Computed values

With r2SCAN, we obtain for the niobium cobalt boride Nb3Co4B7 [#63] (remark: the magnetic order is undecided) a magnetization M of 0.09 Bohr magnetons per atom.
With HSE06, we obtain for the barium vanadium oxide BaV3O8 [#11] a magnetization M of 0.00 Bohr magnetons per atom.
With r2SCAN, we obtain for lithium scandium tetrafluoride [#60] a magnetization M of 0.00 Bohr magnetons per atom.
Calculations on Ca2AgZn3 intermetallic [#8] with r2SCAN yield a magnetization M of 0.00 Bohr magnetons per atom.
Calculations on Li8La4TiNb7O28 [#8] with r2SCAN yield a magnetization M of 0.00 Bohr magnetons per atom.
Calculations on CAsON2S2F5 [#14] with r2SCAN+rVV10 yield a magnetization M of 0.00 Bohr magnetons per atom.
Calculations on the yttrium germanide Y5Ge6 [#65] with r2SCAN yield a magnetization M of 0.00 Bohr magnetons per atom.
With r2SCAN+D4, we obtain for elemental phosphorus [#12] a magnetization M of 0.00 Bohr magnetons per atom.